Simulation summary

A Zn atom (neighbours O at 1.88, 1.95 and 2.05 Å; H at 1.75 Å; nearest metal Zn at 2.62 Å; 1.75 Å from the defect) at an O vacancy holding two H (charge 0; as two H on metals; the missing O was bonded to 1 In, 1 Ga and 2 Zn; nearest metals Ga at 1.8 Å, Zn at 2.0 Å, In at 2.2 Å, Zn at 2.3 Å and In at 3.6 Å) in a-InGaZnO₄ (cooling rate 270 K/ps) was studied in HSE06 on r2SCAN geometries (remark: such values missed their lab check; a learned potential made the glass), where its QCC C_Q for Zn-67 equals 22.9 MHz and its electric-field-gradient (EFG) asymmetry η equals 0.83. A Zn atom (bonded to 4 O; 3.71 Å from the defect) at an O vacancy holding one H (charge -1; as H on metal; the missing O was bonded to 1 In, 1 Ga and 2 Zn; nearest metals Ga at 1.9 Å, Zn at 2.0 Å, Zn at 2.3 Å, In at 2.9 Å and Zn at 3.5 Å) in amorphous mixed oxide of indium, gallium and zinc in the atomic proportions 1:3:6 was studied in HSE06 on r2SCAN geometries (remark: such values missed their lab check; a learned potential made the glass; it may ionize in a larger cell; metals trap two of the electrons, and in HSE06 such forms are almost never as stable as charge +1), where its QCC C_Q for Zn-67 equals -15.2 MHz.